Relaxed structures from a DFT study of the reaction NH3 → NH2* + H* (dissociative adsorption) on bare Nb(110)

They can include metastable forms and reference structures, such as a clean host or a free molecule. Learned potentials proposed many of the starting structures, and made any amorphous part.

A slab (H3NNb64), relaxed in r2SCAN+rVV10 with the first 32 atoms held:
68
Lattice="11.4108 0 0 -3.8036 10.7582 0 0 0 22.5" pbc="T T F"
Nb 0.951 1.345 6
Nb 3.804 1.345 6
Nb 6.656 1.345 6
Nb 9.509 1.345 6
Nb 0 4.034 6
Nb 2.853 4.034 6
Nb 5.705 4.034 6
Nb 8.558 4.034 6
Nb -0.951 6.724 6
Nb 1.902 6.724 6
Nb 4.755 6.724 6
Nb 7.607 6.724 6
Nb -1.902 9.413 6
Nb 0.951 9.413 6
Nb 3.804 9.413 6
Nb 6.656 9.413 6
Nb 0 0 8.329
Nb 2.853 0 8.329
Nb 5.705 0 8.329
Nb 8.558 0 8.329
Nb -0.951 2.69 8.329
Nb 1.902 2.69 8.329
Nb 4.755 2.69 8.329
Nb 7.607 2.69 8.329
Nb -1.902 5.379 8.329
Nb 0.951 5.379 8.329
Nb 3.804 5.379 8.329
Nb 6.656 5.379 8.329
Nb -2.853 8.069 8.329
Nb 0 8.069 8.329
Nb 2.853 8.069 8.329
Nb 5.705 8.069 8.329
Nb 0.965 1.335 10.673
Nb 3.802 1.342 10.672
Nb 6.658 1.341 10.654
Nb 9.518 1.342 10.666
Nb 0.006 4.025 10.666
Nb 2.849 4.035 10.652
Nb 5.703 4.031 10.657
Nb 8.562 4.032 10.663
Nb -0.947 6.723 10.654
Nb 1.897 6.732 10.667
Nb 4.753 6.725 10.661
Nb 7.61 6.727 10.657
Nb -1.9 9.416 10.672
Nb 0.939 9.422 10.675
Nb 3.794 9.415 10.667
Nb 6.654 9.417 10.652
Nb 8.558 0 12.901
Nb 11.402 0.006 12.882
Nb 1.894 2.695 12.882
Nb 4.741 2.673 12.857
Nb 7.61 2.684 12.896
Nb 10.439 2.705 12.912
Nb -1.895 5.379 12.897
Nb 0.951 5.379 12.901
Nb 3.799 5.377 12.895
Nb 6.658 5.378 12.887
Nb -2.842 8.087 12.857
Nb 0.009 8.062 12.883
Nb 2.878 8.051 12.915
Nb 5.705 8.073 12.894
Nb 1.91 10.752 12.883
Nb 2.853 0 13.144
N -0.949 10.755 15.474
H 2.959 0.937 15.846
H -0.173 10.197 15.82
H -1.808 10.358 15.845

A slab (H3NNb64), relaxed in r2SCAN+rVV10 with the first 32 atoms held:
68
Lattice="11.4108 0 0 -3.8036 10.7582 0 0 0 22.5" pbc="T T F"
Nb 0.951 1.345 6
Nb 3.804 1.345 6
Nb 6.656 1.345 6
Nb 9.509 1.345 6
Nb 0 4.034 6
Nb 2.853 4.034 6
Nb 5.705 4.034 6
Nb 8.558 4.034 6
Nb -0.951 6.724 6
Nb 1.902 6.724 6
Nb 4.754 6.724 6
Nb 7.607 6.724 6
Nb -1.902 9.413 6
Nb 0.951 9.413 6
Nb 3.804 9.413 6
Nb 6.656 9.413 6
Nb 0 0 8.329
Nb 2.853 0 8.329
Nb 5.705 0 8.329
Nb 8.558 0 8.329
Nb -0.951 2.69 8.329
Nb 1.902 2.69 8.329
Nb 4.754 2.69 8.329
Nb 7.607 2.69 8.329
Nb -1.902 5.379 8.329
Nb 0.951 5.379 8.329
Nb 3.804 5.379 8.329
Nb 6.656 5.379 8.329
Nb -2.853 8.069 8.329
Nb 0 8.069 8.329
Nb 2.853 8.069 8.329
Nb 5.705 8.069 8.329
Nb 0.95 1.348 10.649
Nb 3.806 1.347 10.671
Nb 9.501 1.346 10.664
Nb 6.644 1.354 10.675
Nb 0.009 4.032 10.665
Nb 2.866 4.025 10.674
Nb 5.705 4.031 10.672
Nb 8.562 4.03 10.653
Nb -0.949 6.723 10.662
Nb 1.906 6.717 10.665
Nb 4.751 6.724 10.651
Nb 7.606 6.721 10.656
Nb -1.898 9.416 10.655
Nb 0.956 9.413 10.653
Nb 3.799 9.421 10.665
Nb 6.654 9.415 10.66
Nb 0.001 0.005 12.893
Nb 2.866 0.015 12.857
Nb -0.947 2.688 12.901
Nb 1.894 2.696 12.881
Nb 7.619 2.681 12.883
Nb -1.899 5.374 12.896
Nb 0.925 5.398 12.912
Nb 3.794 5.385 12.881
Nb 6.647 5.36 12.855
Nb -2.854 8.07 12.885
Nb 0.005 8.069 12.897
Nb 2.854 8.067 12.901
Nb 5.701 8.067 12.893
Nb 4.78 10.741 12.914
Nb 1.911 10.751 12.882
Nb 4.756 2.69 13.144
N 4.754 2.693 15.473
H 5.553 2.166 15.819
H 3.913 2.261 15.845
H 4.821 3.636 15.844

A slab (H3NNb64), relaxed in r2SCAN+rVV10 with the first 32 atoms held:
68
Lattice="11.4108 0 0 -3.8036 10.7582 0 0 0 22.5" pbc="T T F"
Nb 0.951 1.345 6
Nb 3.804 1.345 6
Nb 6.656 1.345 6
Nb 9.509 1.345 6
Nb 0 4.034 6
Nb 2.853 4.034 6
Nb 5.705 4.034 6
Nb 8.558 4.034 6
Nb -0.951 6.724 6
Nb 1.902 6.724 6
Nb 4.755 6.724 6
Nb 7.607 6.724 6
Nb -1.902 9.413 6
Nb 0.951 9.413 6
Nb 3.804 9.413 6
Nb 6.656 9.413 6
Nb 0 0 8.329
Nb 2.853 0 8.329
Nb 5.705 0 8.329
Nb 8.558 0 8.329
Nb -0.951 2.69 8.329
Nb 1.902 2.69 8.329
Nb 4.755 2.69 8.329
Nb 7.607 2.69 8.329
Nb -1.902 5.379 8.329
Nb 0.951 5.379 8.329
Nb 3.804 5.379 8.329
Nb 6.656 5.379 8.329
Nb -2.853 8.069 8.329
Nb 0 8.069 8.329
Nb 2.853 8.069 8.329
Nb 5.705 8.069 8.329
Nb 0.97 1.342 10.639
Nb 7.598 6.733 10.637
Nb -1.9 9.413 10.643
Nb 6.667 9.404 10.641
Nb 3.804 1.333 10.652
Nb 6.672 1.333 10.673
Nb 9.536 1.334 10.654
Nb -0.003 4.041 10.675
Nb 2.858 4.041 10.695
Nb 5.703 4.035 10.713
Nb 8.554 4.035 10.678
Nb -0.972 6.73 10.655
Nb 1.885 6.736 10.666
Nb 4.746 6.733 10.657
Nb 0.949 9.414 10.657
Nb 3.809 9.408 10.659
Nb 2.867 0.003 12.892
Nb 7.712 2.618 12.862
Nb -0.918 2.675 12.892
Nb 1.945 2.706 12.916
Nb 0.906 5.434 12.9
Nb 9.446 5.398 12.908
Nb -0.048 8.101 12.907
Nb 2.818 8.08 12.905
Nb 5.698 8.064 12.879
Nb 8.539 8.061 12.893
Nb 1.925 10.731 12.899
Nb 4.814 10.728 12.899
Nb -3.763 10.755 12.877
Nb 4.789 2.642 12.982
Nb 3.777 5.415 12.957
Nb 6.616 5.421 12.964
H 2.309 4.433 13.985
N 5.336 4.211 14.459
H 6.14 4.045 15.073
H 4.602 4.467 15.13

A slab (H3NNb64), relaxed in r2SCAN+rVV10 with the first 32 atoms held:
68
Lattice="11.4108 0 0 -3.8036 10.7582 0 0 0 22.5" pbc="T T F"
Nb 0.951 1.345 6
Nb 3.804 1.345 6
Nb 6.656 1.345 6
Nb 9.509 1.345 6
Nb 0 4.034 6
Nb 2.853 4.034 6
Nb 5.705 4.034 6
Nb 8.558 4.034 6
Nb -0.951 6.724 6
Nb 1.902 6.724 6
Nb 4.755 6.724 6
Nb 7.607 6.724 6
Nb -1.902 9.413 6
Nb 0.951 9.413 6
Nb 3.804 9.413 6
Nb 6.656 9.413 6
Nb 0 0 8.329
Nb 2.853 0 8.329
Nb 5.705 0 8.329
Nb 8.558 0 8.329
Nb -0.951 2.69 8.329
Nb 1.902 2.69 8.329
Nb 4.755 2.69 8.329
Nb 7.607 2.69 8.329
Nb -1.902 5.379 8.329
Nb 0.951 5.379 8.329
Nb 3.804 5.379 8.329
Nb 6.656 5.379 8.329
Nb -2.853 8.069 8.329
Nb 0 8.069 8.329
Nb 2.853 8.069 8.329
Nb 5.705 8.069 8.329
Nb 8.549 4.035 10.643
Nb -0.953 6.729 10.643
Nb 7.618 6.717 10.64
Nb -1.896 9.403 10.632
Nb 6.686 9.399 10.648
Nb 6.649 1.343 10.699
Nb 9.511 1.339 10.674
Nb 0.945 1.353 10.674
Nb 3.799 1.35 10.711
Nb -0.026 4.047 10.651
Nb 2.83 4.045 10.672
Nb 5.709 4.043 10.652
Nb 1.895 6.735 10.664
Nb 4.761 6.713 10.654
Nb 0.949 9.414 10.659
Nb 3.819 9.402 10.669
Nb 1.801 2.746 12.901
Nb 7.565 2.681 12.937
Nb 10.438 2.712 12.899
Nb 0.893 5.399 12.902
Nb 3.781 5.395 12.875
Nb 6.665 5.368 12.89
Nb 9.48 5.384 12.889
Nb 5.757 8.021 12.895
Nb -2.813 8.06 12.892
Nb 0 8.092 12.893
Nb 2.877 8.067 12.898
Nb -3.755 10.74 12.887
Nb 1.965 10.735 12.925
Nb 4.816 10.704 12.89
Nb 2.827 0.001 12.973
Nb 4.704 2.747 12.979
H 7.213 0.939 13.977
N 3.537 1.54 14.455
H 4.147 1.071 15.13
H 2.877 2.021 15.079

A slab (H3NNb64), relaxed in r2SCAN+rVV10 with the first 32 atoms held:
68
Lattice="11.4108 0 0 -3.8036 10.7582 0 0 0 22.5" pbc="T T F"
Nb 0.951 1.345 6
Nb 3.804 1.345 6
Nb 6.656 1.345 6
Nb 9.509 1.345 6
Nb 0 4.034 6
Nb 2.853 4.034 6
Nb 5.705 4.034 6
Nb 8.558 4.034 6
Nb -0.951 6.724 6
Nb 1.902 6.724 6
Nb 4.755 6.724 6
Nb 7.607 6.724 6
Nb -1.902 9.413 6
Nb 0.951 9.413 6
Nb 3.804 9.413 6
Nb 6.656 9.413 6
Nb 0 0 8.329
Nb 2.853 0 8.329
Nb 5.705 0 8.329
Nb 8.558 0 8.329
Nb -0.951 2.69 8.329
Nb 1.902 2.69 8.329
Nb 4.755 2.69 8.329
Nb 7.607 2.69 8.329
Nb -1.902 5.379 8.329
Nb 0.951 5.379 8.329
Nb 3.804 5.379 8.329
Nb 6.656 5.379 8.329
Nb -2.853 8.069 8.329
Nb 0 8.069 8.329
Nb 2.853 8.069 8.329
Nb 5.705 8.069 8.329
Nb 8.549 4.045 10.635
Nb -0.95 6.724 10.64
Nb 7.619 6.713 10.639
Nb -1.884 9.41 10.639
Nb 6.655 1.345 10.712
Nb 9.504 1.347 10.678
Nb 0.946 1.353 10.677
Nb 3.809 1.351 10.695
Nb -0.022 4.042 10.652
Nb 2.834 4.046 10.667
Nb 5.695 4.043 10.658
Nb 1.9 6.727 10.655
Nb 4.759 6.719 10.659
Nb 0.95 9.402 10.651
Nb 3.82 9.402 10.672
Nb 6.684 9.402 10.653
Nb 2.896 0.014 12.916
Nb 1.854 2.745 12.9
Nb 10.398 2.71 12.908
Nb 0.903 5.415 12.905
Nb 3.766 5.391 12.903
Nb 6.651 5.369 12.878
Nb 9.49 5.373 12.892
Nb 2.877 8.046 12.898
Nb 5.764 8.039 12.896
Nb -2.81 8.062 12.878
Nb 0.011 8.074 12.889
Nb -3.778 10.746 12.893
Nb 4.863 10.687 12.861
Nb 4.723 2.72 12.953
Nb 7.567 2.732 12.968
Nb 1.932 10.713 12.981
H 3.256 1.745 13.985
N 6.322 1.514 14.458
H 7.098 1.287 15.086
H 5.596 1.814 15.121

A slab (H3NNb64), relaxed in r2SCAN+rVV10 with the first 32 atoms held:
68
Lattice="11.4108 0 0 -3.8036 10.7582 0 0 0 22.5" pbc="T T F"
Nb 0.951 1.345 6
Nb 3.804 1.345 6
Nb 6.656 1.345 6
Nb 9.509 1.345 6
Nb 0 4.034 6
Nb 2.853 4.034 6
Nb 5.705 4.034 6
Nb 8.558 4.034 6
Nb -0.951 6.724 6
Nb 1.902 6.724 6
Nb 4.754 6.724 6
Nb 7.607 6.724 6
Nb -1.902 9.413 6
Nb 0.951 9.413 6
Nb 3.804 9.413 6
Nb 6.656 9.413 6
Nb 0 0 8.329
Nb 2.853 0 8.329
Nb 5.705 0 8.329
Nb 8.558 0 8.329
Nb -0.951 2.69 8.329
Nb 1.902 2.69 8.329
Nb 4.754 2.69 8.329
Nb 7.607 2.69 8.329
Nb -1.902 5.379 8.329
Nb 0.951 5.379 8.329
Nb 3.804 5.379 8.329
Nb 6.656 5.379 8.329
Nb -2.853 8.069 8.329
Nb 0 8.069 8.329
Nb 2.853 8.069 8.329
Nb 5.705 8.069 8.329
Nb 0.96 1.335 10.632
Nb 4.755 6.736 10.648
Nb 7.59 6.726 10.639
Nb -1.912 9.423 10.641
Nb 6.654 9.415 10.641
Nb 3.815 1.336 10.656
Nb 6.675 1.332 10.666
Nb 9.53 1.339 10.652
Nb 0.006 4.034 10.678
Nb 2.854 4.035 10.709
Nb 5.7 4.028 10.692
Nb 8.564 4.025 10.678
Nb -0.976 6.733 10.654
Nb 1.885 6.735 10.672
Nb 0.947 9.416 10.659
Nb 3.805 9.414 10.655
Nb 0.019 0.008 12.889
Nb 2.865 0.004 12.88
Nb 7.656 2.63 12.9
Nb -0.884 2.671 12.911
Nb 6.612 5.36 12.913
Nb 9.485 5.391 12.892
Nb 0.848 5.452 12.867
Nb -0.06 8.101 12.899
Nb 2.826 8.096 12.9
Nb 5.696 8.064 12.885
Nb 8.517 8.075 12.876
Nb 1.945 10.737 12.904
Nb 4.805 10.724 12.91
Nb 1.941 2.64 12.953
Nb 4.769 2.662 12.954
Nb 3.774 5.432 12.977
H 6.253 3.631 13.978
N 3.256 3.853 14.451
H 2.397 3.954 15.006
H 3.958 3.66 15.172
